Calculated properties

Within r2SCAN+U, manganese tin fluoride (MnSn₂F₆) (C2/c) is found to have a heat of formation of -2.6 eV per atom.
Within r2SCAN, intermetallic ScW₂ (Fd3̄m) is found to have a principal EFG component V_zz at the Sc site of 0.00 ×10²¹ V/m², a principal EFG component V_zz at the W site of -20.2 ×10²¹ V/m² and a tungsten electric field gradient (EFG) asymmetry parameter of 0.00.
Within r2SCAN+U+rVV10, cobalt iron oxide (Co₉FeO₂₀) (P1̄) is found to have a mean Bader basin volume V_Bader of Co of 6.7 Å^3, a mean Bader basin volume V_Bader of Fe of 6.8 Å^3 and a mean Bader basin volume V_Bader of O of 11.6 Å^3.
Within r2SCAN+U, strontium cobalt niobium oxide (Sr₄CoNbO₈) (Cmmm) is found to have an E_above_hull of 0.0 meV atom⁻¹ and a crystal density of 5.57 g/cm^3.
Within r2SCAN, intermetallic Cu₄AgSn (F4̄3m) is found to have an atomic volume of 14 Å³/atom.
Within HSE06, yttrium magnesium telluride (Y₂MgTe₄) (C2/m) is found to have a calculated bandgap energy of 1.5 eV.
NaBaBiZrO₆ (F4̄3m) was studied in r2SCAN, where its heat of formation equals -2.4 eV per atom.
Within r2SCAN, silver copper sulfide (AgCu₃S₃) (R3̄) is found to have an average Bader charge of Ag of 0.55 e, an average Bader charge of Cu of 0.59 e and an average Bader charge of S of -0.77 e.
intermetallic Cr₃Ga (Fm3̄m) was studied in r2SCAN, where its bare plasma frequency ω_pl equals 1.69 eV, its RMS Fermi velocity equals 3.14 ×10⁵ m/s, its product of resistivity and mean free path equals 58.7 ×10⁻¹⁶ Ω m² and its current spin polarization equals -24 %.
Within r2SCAN, strontium zinc oxide (Sr₂ZnO₃) (C2/c) is found to have a pressure derivative of the band gap of 37.2 meV/GPa, a calculated volumetric deformation potential of the energy gap of -3.16 eV, a calculated direct-gap volume deformation potential a_V of -3.16 eV and an incompressibility K of 84.8 GPa.
intermetallic Ta₅Cu (C2/m) was studied in r2SCAN, where its ρλ product along the least favorable axis equals 18.2 ×10⁻¹⁶ Ω m².
zirconium ruthenium iridium silicide (Zr₂RuIr₃Si₄) (P4̄m2) was studied in r2SCAN, where its ρλ product along the least favorable axis equals 41.8 ×10⁻¹⁶ Ω m².
tantalum osmium antimonide (TaOsSb) (F4̄3m) was studied in r2SCAN, where its atomic volume equals 20 Å³/atom.
Within HSE06, CaZrGeO₅ (C2/c) is found to have a calculated bandgap energy of 5.7 eV.
Within r2SCAN+rVV10 shifted to the HSE06 gap, CsNa2I3 (Immm) is found to have a long-wavelength refractive index of 1.76, an ε_inf of 3.11, a 589 nm refractive index of 1.81, a static electronic birefringence of 0.016, a Δn(589 nm) of 0.018 and an Abbe value of 26.
La6CuAu5 (Immm) was studied in r2SCAN, where its ρλ product along the least favorable axis equals 13.9 ×10⁻¹⁶ Ω m².
Within r2SCAN, intermetallic Ba₃Au₄Zn₇ (C2/m) is found to have a ρλ product along the least favorable axis of 33.2 ×10⁻¹⁶ Ω m².
Au3In2Ga (Cmcm) was studied in r2SCAN, where its absolute value of the nuclear quadrupole coupling constant of gallium equals 21.5 MHz and its frequency of the uppermost Ga NQR line equals 11.2 MHz.
LiAgP2 (Cc) was studied in r2SCAN, where its average electron effective mass equals 0.44 m0.
Within r2SCAN, intermetallic CaGdNi₂Al₄ (Amm2) is found to have a magnetization M of 1.0 μ_B/atom.
Y2Mg17 (R-3m) was studied in r2SCAN, where its atomic volume equals 24 Å³/atom.
Within r2SCAN, matlockite-type SrBrF (P4/nmm) is found to have an in-plane electron effective mass m*_ab of 0.43 m0 and an electron effective mass along the c axis of 0.94 m0.
Within r2SCAN, intermetallic NiPd₂Pt₂ (I4/mmm) is found to have a compression modulus of 219 GPa.
NiSO4 (P21/m) was studied in r2SCAN+U+rVV10, where its electron effective mass parallel to the layers equals 9.3 m0, its m*_DOS (electrons) equals 15 m0, its CB effective density of states at 300 K equals 1.4e+21 cm⁻³, its energy of the next same-spin conduction band above the lowest conduction band equals 0.03 eV, its hole effective mass m_h* equals 4.5 m0 and its in-plane hole mass equals 3.9 m0.